Simulation summary

[HSE] Ba2CuAgO8 (#1): ω_max(Γ) of the simulation cell = 1280 cm⁻¹, ΔH_mix relative to BaCuO4 (P-1) and BaAgO4 (P-1) = 4.334 meV per atom
[AK13] pseudocubic Si3P4 (#215): me* = 0.41 m₀
[GGA-PBEsol] CaBi (#194), +1.6% (0001) biaxial strain: average volume per atom = 34.7 Å^3/atom
[HSE06+D3(BJ)] GaBiSe (#11) (remark: without LO-TO splitting): maximum zone-center phonon frequency (no LO-TO splitting) = 267 cm⁻¹
[MACE-MPA-0 (machine-learned potential)] CoLi7 (#139): bulk modulus B0 = 21 GPa
[PET-MAD-S 1.6 (machine-learned potential)] Cd2Mg2S3Se (#38): average volume per atom = 24.8 Å^3/atom
[GGA-PBEsol] Ni5AlAs (#123): average volume per atom = 11.7 Å^3/atom
[vdW-DF-cx] GeSiO4 (Cmmm), +3% shear strain between [001] and [100]: energy relative to the unstrained structure = 5.121 meV per atom, shearing stress (τ) = 6.180 GPa
[GGA-PBEsol] Sc2YN3 (#11): Voigt–Reuss–Hill shear modulus = 144.9 GPa, modulus of elasticity (Hill average) = 347.6 GPa, Hill-averaged Poisson ratio = 0.199, polycrystalline longitudinal elastic wave velocity vl = 8.789 km s⁻¹, shear sound speed (polycrystalline) = 5.386 km s⁻¹, elastic Debye temperature θD = 768.2 K
[HSE] AuIn3As2Te2 (#115): average volume per atom = 30.9 Å^3/atom
[GAM] Hf2GaN (P63/mmc), +1% uniaxial strain along [1-100]: density of states within about 0.2 eV of the Fermi energy = 0.327 states/eV per atom, energy relative to the unstrained structure = 1.186 meV per atom, axial stress under uniaxial loading (tensile positive) = 2.512 GPa
[r²SCAN] MoMn2Al (#225), -1.5% (001) biaxial strain (remark: doubtful): average volume per atom = 14.3 Å^3/atom